Simulation summary

With PET-MAD-S 1.6 (machine-learned potential), we obtain for TiMoSi$_{4}$ (001) (space group C2/m, No. 12) (d$_{slab}$ = 7.1 Å) a γ$_{surf}$ of 1.56 J/m^2.
Calculations on TaW3 (space group P4/mmm) with r2SCAN yield a mean density of states in a window of roughly ±0.4 eV centred on E$_{F}$ of 0.381 states/eV per atom.
With r2SCAN, we obtain for a neutral B vacancy in Pd7B3 (space group P63mc) (40-atom cell) a mean density of states in a window of roughly ±0.4 eV centred on E$_{F}$ of 0.344 states/eV per atom.
With HSE06, we obtain for CaY$_{6}$Se$_{8}$ (space group Fm$\bar{3}$m, No. 225) a bulk modulus K of 71 GPa.